DFT results

SrTl₂Cl₄ [I4/mmm] by r2SCAN+rVV10 → atomic volume 28.2 Å3/atom
TaCsF₆ [R3], nonmagnetic calculation by DFT-r2SCAN → atomic volume 19.5 Å3/atom
SnPbBr₂ [R-3m] by r2SCAN+rVV10 → density 4.53 g/cm3, decomposition energy (negative if stable) 453 meV/atom, cohesive energy (E_coh) 2.72 eV per atom, total DOS at the Fermi energy 0.06 per eV per atom
K3Pb3Sn2SiH3 [P31m] by DFT-HSE06 → calculated direct gap Eg^dir 0.43 eV
ReYC [C2/m] by r2SCAN+rVV10 → density 10.18 g/cm3, cohesive energy (E_coh) 6.85 eV per atom, total DOS at the Fermi energy 0.647 per eV per atom
zinc-blende CdSe [F-43m] by a fit to the RPA's screening (on r2SCAN's bands) → screening wave vector 1.17 Å⁻¹
SrNbO3 [Pnma] by DFT-r2SCAN → optical transmission window width above the lowest-energy plasmon 2.72 eV, width of the energy window where the principal components of Re ε differ in sign 0.00 eV, C* value in CIELAB colour space 88, L* 62, a* 48, colour coordinate b* 73
CaCN2 [R-3m] by G0W0 from r2SCAN (without spin-orbit coupling, for such light atoms) → calculated smallest direct gap from G0W0 with spin-orbit coupling 6.66 eV, calculated difference between the direct and fundamental band gaps (G0W0+SOC) 0.70 eV
CsCl-type RhSc by DFT-r2SCAN → phonon-limited resistivity at 300 K along the most conductive direction (r2SCAN) 3.64 μΩ cm, maximum-to-minimum directional resistivity ratio from the r²SCAN functional 1, ρph(77 K) from Ziman's formula with r2SCAN 0.52 μΩ cm, temperature coefficient of the phonon-limited resistivity at 300 K in r2SCAN 0.37 % per K, r2SCAN Drude scattering time τ at 300 K 65.6 fs, Drude plasma frequency calculated with r2SCAN 4.53 eV
MgBa₂Br₆ [P-62m] by r2SCAN+rVV10 → density 4.88 g/cm3, cohesive energy (E_coh) 3.83 eV per atom
Ge₂Sb₂Se₃S₂ [P-3m1] by optB86b-vdW → density 5.34 g/cm3, decomposition energy (negative if stable) 21 meV/atom
Zn₂SeCl₂ [I-4m2] by r2SCAN+D4, averaged at 300 K → average effective mass of holes 0.88 mₑ
TcLaSi₃ [I4mm] by PBEsol, at 300 K with vibrations → PBEsol volume at 300 K including vibrational effects 18.36 Å3/atom
Cs2PdI6 [I4/mmm] by r2SCAN+rVV10 → lowest optical phonon frequency at Γ 20 1/cm, highest zone-centre vibrational frequency including the LO shift 210 1/cm
AlKBr₄ [I4₁/a] by r2SCAN, of the electrons alone → birefringence 0.007, optical index n 1.671
AlPd₂Li [P4/mmm] by DFT-r2SCAN → magnetic moment per atom 0.00 μB per atom